Computed values

Formula & Case & Method & Remark & Result \\
\hline
amorphous SiO$_{2}$ film with W(110) top and bottom electrodes and 1.8 × 10¹⁴ cm⁻² of extra oxygen & W atom (bonded to 1 O at 2.16 Å and 8 W at 2.63 to 3.20 Å; 3.2 Å from the defect's centre; in the electrode's outer plane) at a W vacancy (in the electrode's outer plane) in a stack & LAK ΔSCF on r²SCAN geometries & atoms' shifts narrowly missed their lab check; one small model of the interface; the stack has a lower, rebuilt form & Fermi-level-referenced W 4f7/2 binding energy (calibrated with one measured line) 30.94 eV; W 4f core-level shift relative to the mean binding energy inside the defect-free electrode -0.24 eV \\
bare W(110) & surface W atom (bonded to 10 W, and to O of the adsorbate; 0.1 Å above the adsorbate-free surface's top heavy atom) beside the adsorbed product of the step AlMe2(OiPr) → AlMe(OiPr)* + Me*, coverage 0.88 per nm² & PBEsol ΔSCF on r²SCAN+rVV10 geometries & its lab check passed, but had no case like this; the product may have lower forms & W 4f7/2 BE (vs. E$_{F}$, one-point calibration to experiment) 31.45 eV; XPS chemical shift of W 4f7/2 from the substrate component 0.06 eV \\
half-monolayer (2×1) phase of O in triply coordinated sites on Mo(110) & W atom (in Cl4W; bonded to 4 Cl, and to 2 O of the surface) of reacted WCl5 (split into Cl4W (on Mo and O) and Cl (on Mo)), 0.89 nm⁻² coverage & r²SCAN ΔSCF on r²SCAN+rVV10 geometries & its lab check passed, but had no case like this; its calibration, in a metal, may not carry over; other products may be lower; about the mean of a spin-split line; may include a change of magnetic state; less sure for a transition metal in a compound & W 4f7/2 BE (vs. E$_{F}$, one-point calibration to experiment) 32.74 eV \\
pristine Ir(111) & W atom (in Cl4W; bonded to 4 Cl, and to 2 Ir of the surface) of the adsorbed product of the step WCl5 → WCl4* + Cl*, 0.98 nm⁻² coverage & r²SCAN ΔSCF on r²SCAN+rVV10 geometries & its lab check passed, but had no case like this; its calibration, in a metal, may not carry over; the product may have lower forms; about the mean of a spin-split line; less sure for a transition metal in a compound & W 4f7/2 BE (vs. E$_{F}$, one-point calibration to experiment) 32.44 eV \\
pristine Ru(0001) & W atom (bonded to 4 N, and to Ru of the surface) of intact adsorbed W(NtBu)2(NMe2)2, 0.63 nm⁻² coverage & r²SCAN ΔSCF on r²SCAN+rVV10 geometries & its lab check passed, but had no case like this; partly dissociated, with a bond stretched by over 18%; its calibration, in a metal, may not carry over; at best metastable, as a reacted form is lower; less sure for a transition metal in a compound & W 4f7/2 BE (vs. E$_{F}$, one-point calibration to experiment) 32.30 eV \\
clean β-Si$_{3}$N$_{4}$(0001) surface & W atom (in F3W; bonded to 3 F, and to 3 N of the surface) of the adsorbed product of the step WF5* → WF4* + F* (earlier: WF6 dissociates at its bond to F), 0.67 nm⁻² coverage & r²SCAN ΔSCF on r²SCAN+rVV10 geometries & its lab check passed, but had no case like this; the surface is metastable, as it has a lower form; its calibration, in a metal, may not carry over; the product may have lower forms; less sure, as electrons probably drifted into a level that the hole pulls down; less sure for a transition metal in a compound & binding energy E$_{b}$ of the tungsten 4f7/2 level with respect to the vacuum level of the surface without adsorbates (calibrated to one measured line) 40.86 eV \\
pristine Cu(111) & W atom (in Cl4W; bonded to 4 Cl, and to 4 Cu of the surface) of the adsorbed product of the step WCl5 → WCl4* + Cl*, 1.14 nm⁻² coverage & r²SCAN ΔSCF on r²SCAN+rVV10 geometries & its lab check passed, but had no case like this; may be in another magnetic state; its calibration, in a metal, may not carry over; the product may have lower forms; less sure for a transition metal in a compound & W 4f7/2 BE (vs. E$_{F}$, one-point calibration to experiment) 31.39 eV \\